Calculations on tetragonal WGeSi (#129) (species: Si) with r²SCAN yield a −ΔE_rxn with Si(s) of 0.47 eV per Si atom and a mass of Si taken up in step 1 relative to initial sample mass of 3.3 %.